When Cu2Co2N [No. 123] is calculated with DFT-PBE, the density of states within about 0.4 eV of the Fermi level is 0.965 states/eV per atom, the spin polarisation near the Fermi level is -77.12 % and the largest spin moment on one atom is 1.709 μB.

We ran DFT-r2SCAN on Fe2SbTe [No. 187] and found that its net moment is 0.88 μB/atom.

When ZrCrCN [No. 156] is calculated with DFT-PBEsol, the energy of formation is -0.42 eV/atom.

We ran MACE-MPA-0 (machine-learned potential) on FeCo2Ni [P4/mmm] and found that its bulk modulus is 175 GPa.

When alpha-MoSi2 [I4/mmm] is calculated with DFT-PBE, the density of states within about 0.4 eV of the Fermi level is 0.125 states/eV per atom.

When VSnSe2S2 [No. 10] (superlattice with 2/2 periodicity) is calculated with DFT (LDA), the density of states within about 0.4 eV of the Fermi level is 0.575 states/eV per atom, the spin polarisation near the Fermi level is 20.94 % and the largest spin moment on one atom is 0.589 μB.

When a sheet of PtSSe (two layers, parallel, Se over S) is calculated with DFT (LDA) (remark: doubtful), the ionization energy is 6.38 eV.

When a sheet of CdCl2 (two layers, parallel, Cl over a deeper Cl) is calculated with PBE+D3(BJ), the binding energy of the two layers is 0.183 J/m².